First-principles data

LaCuZnP2 in P3m1 by DFT (r2SCAN) → shear modulus μ 40.0 GPa, tensile modulus 104 GPa, ν 0.31, density 5.66 g/cm³, bulk modulus 90.0 GPa, universal elastic anisotropy (AU) 2.1
SmMn4Al8 in I4/mmm by DFT (r2SCAN) → shear modulus μ 80.2 GPa, tensile modulus 187 GPa, ν 0.17, density 4.77 g/cm³, bulk modulus 94.1 GPa, universal elastic anisotropy (AU) 0.12
Rb2SiAs2 in Ibam by r2SCAN+rVV10 → shear modulus μ 9.5 GPa, tensile modulus 25.1 GPa, ν 0.32, density 3.66 g/cm³, bulk modulus 22.9 GPa, universal elastic anisotropy (AU) 6.1
MoNi7 in P-6m2 by DFT (r2SCAN) → shear modulus μ 87.9 GPa, tensile modulus 235 GPa, ν 0.33, density 9.54 g/cm³, bulk modulus 236 GPa, universal elastic anisotropy (AU) 0.35